Simulation summary

crystal  space group  theory  result
sodium lithium manganese oxide NaLiMnO$_{3}$  No. 12  r2SCAN+U  J$_{s}$ 0.63 T
Ba$_{2}$ClCsS$_{4}$Sn  No. 14  r2SCAN+rVV10  electric field gradient V$_{zz}$ at Cl -0.97 ×10²¹ V/m²; EFG asymmetry (Cl) 0.40; absolute value of eQV_zz/h at the chlorine nucleus 1.93 MHz; highest pure quadrupole resonance frequency of chlorine 0.988 MHz
CaCuGdSe$_{2}$Te  No. 63  r2SCAN+rVV10  computed smallest direct gap 0.99 eV; computed band gap including spin-orbit coupling 0.92 eV
La-Zn-Ga compound LaZnGa  No. 194  DFT-r2SCAN  bulk modulus B 66 GPa
rubidium thallium bromide RbTlBr$_{2}$  No. 123  r2SCAN+rVV10  conduction-band density-of-states effective mass 0.27 m₀; CB effective density of states at 300 K 3.5e+18 cm^-3; gap to the next-higher conduction band 1.34 eV; effective mass (holes) 0.49 m₀; density-of-states mass m$_{d}$* for holes 0.46 m₀; effective density of states in the valence band at 300 K 7.7e+18 cm^-3
cesium indium germanide CsInGe  No. 129  DFT-r2SCAN  mean net atomic charge of Cs from Bader analysis 0.66 e; mean net atomic charge of In from Bader analysis 0.24 e; mean net atomic charge of Ge from Bader analysis -0.90 e
erbium niobium germanide Er$_{2}$Nb$_{3}$Ge$_{4}$  No. 62  DFT-r2SCAN  Er 5d PDOS per atom integrated over occupied states 2.3; E$_{F}$-referenced center of mass of the occupied Er 5d partial DOS -2.50 eV; Nb 4d PDOS per atom integrated over occupied states 4.3; E$_{F}$-referenced center of mass of the occupied Nb 4d partial DOS -2.05 eV; Ge 4s PDOS per atom integrated over occupied states 1.3; E$_{F}$-referenced center of mass of the occupied Ge 4s partial DOS -9.03 eV
Fe-Ir compound FeIr$_{5}$  No. 189  DFT-r2SCAN  elastic tensor component C$_{11}$ 547 GPa; elastic tensor component C$_{12}$ 195 GPa; elastic tensor component C$_{13}$ 227 GPa; elastic tensor component C$_{33}$ 542 GPa; elastic tensor component C$_{44}$ 118 GPa
strontium yttrium rhodium oxide SrY$_{2}$RhO$_{6}$  No. 14  DFT-r2SCAN  electric field gradient V$_{zz}$ at Rh -19.5 ×10²¹ V/m²; EFG asymmetry (Rh) 0.50
silver lead plutonium selenide AgPbPuSe$_{3}$  No. 11  r2SCAN+rVV10  electric field gradient V$_{zz}$ at Ag 2.94 ×10²¹ V/m²; EFG asymmetry (Ag) 0.56; electric field gradient V$_{zz}$ at Pb -4.94 ×10²¹ V/m²; EFG asymmetry (Pb) 0.67
AlB$_{3}$F$_{2}$O$_{6}$Sr  No. 14  DFT-HSE06  computed energy gap 7.84 eV
CdCl$_{2}$I$_{2}$Rb$_{2}$  No. 139  r2SCAN+rVV10 shifted to the HSE06 gap  E$_{onset}$ (direct absorption, α = 1/μm) 3.60 eV; computed absorption edge offset above E$_{g}$ 0.21 eV; E$_{onset}$ (direct absorption, α = 10/μm) 4.52 eV; optical absorption coefficient for vertical transitions at a wavelength of 589 nm 0.00 per μm; ideal solar cell efficiency η (thickness L = 0.5 μm, direct absorption) 1.1 %
lanthanum magnesium tungsten oxide La$_{2}$MgWO$_{6}$  No. 2  r2SCAN+U shifted to the HSE06 gap  computed absorption edge offset above E$_{g}$ 0.25 eV; E$_{onset}$ (direct absorption, α = 10/μm) 3.00 eV; optical absorption coefficient for vertical transitions at a wavelength of 589 nm 0.027 per μm; ideal solar cell efficiency η (thickness L = 0.5 μm, direct absorption) 12.4 %
U$_{2}$CoC$_{2}$H  No. 71  DFT-r2SCAN  interband contribution to ε$_{2}$ at 3 eV 15; interband contribution to ε$_{2}$ at 5 eV 7.3
tantalum molybdenum silicide TaMo$_{4}$Si$_{3}$  No. 140  DFT-r2SCAN  computed energy gap 0.00 eV
Fe-Co-Ir compound FeCoIr$_{6}$  No. 123  DFT-r2SCAN  magnetic moment 0.00 μ_B/atom